Q: What does DFT (PBEsol) give for SnGeSiN₄ [Pm] (+1% uniaxial strain along [100], other dimensions held)?
A: The mean distance to the nearest neighbour is 1.831 Å, the shortest distance from Ge to its first shell of neighbours is 1.811 Å and the longest distance from Ge to its first shell of neighbours is 1.890 Å.